Computed values

Formula, Symmetry, System, Theory, Calculated bandgap energy [eV]
Ga4AlN2P3, -, "(11-20) slab, thickness t ≈ 7 Å (ordered-cell indices)", HSE06, 2.0
BiGaO3, Pcca, -, r2SCAN+D4, 2.3